Computed values

A random alloy of V1.5Ga0.5O3 (C2/c) was studied in r²SCAN+U, where its mixing energy per atom (ΔE_mix) equals 15.2 meV/atom, its Ω (regular solution model) equals 0.203 eV per shared site, its spin magnetisation per atom equals 0.00 μ_B/atom, its ρ equals 5.26 g/cc and its relative volume deviation from Vegard's law equals 0.4 %.